First-principles data

DFT (r2SCAN) predicts that Zr₃RuCu₂ (P-3m1) has a calculated band gap of 0.00 eV.

hybrid DFT (HSE06) gives TiCoNiAl (F-43m) a calculated band gap of 0.00 eV.

hybrid DFT (HSE06) gives KZnPS₄ (P2₁/m) a calculated band gap of 3.17 eV.

hybrid DFT (HSE06) gives SrHAsO4 (P2/c) a calculated band gap of 5.64 eV.

hybrid DFT (HSE06) gives AgAsO₂ (C2) a calculated band gap of 3.64 eV.

hybrid DFT (HSE06) predicts that Ba₃Ga(BO₃)₃ (R-3) has a calculated band gap of 5.89 eV.

hybrid DFT (HSE06) gives HfOs₂ Laves phase a calculated band gap of 0.00 eV. In experiments on it, the band gap is 0 eV (C14, a metal, no gap).

hybrid DFT (HSE06) predicts that LiBaGaSb2 (I-4m2) has a calculated band gap of 0.34 eV.

hybrid DFT (HSE06) predicts that Pb₂IrO₆ (Pnnm) has a calculated band gap of 0.28 eV.

hybrid DFT (HSE06) gives Sr₂CaAsCl₃ (P4/mmm) a calculated band gap of 2.39 eV.

DFT (r2SCAN) predicts that FePd₁₅Bi₄ (P4/mmm) has a calculated band gap of 0.00 eV.

hybrid DFT (HSE06) gives NiAs-type niobium monosulfide a calculated band gap of 0.00 eV.

hybrid DFT (HSE06) predicts that Li₄Mn₃HfS₈ (R-3m) has a calculated band gap of 0.00 eV.

hybrid DFT (HSE06) gives LiPaBr₆ (C2) a calculated band gap of 3.28 eV.

DFT (r2SCAN) predicts that Cu₂GaS₃ (Cc) has a calculated band gap of 0.00 eV.

hybrid DFT (HSE06) predicts that Ba₆Mg₇H₂₆ (Immm) has a calculated band gap of 3.99 eV.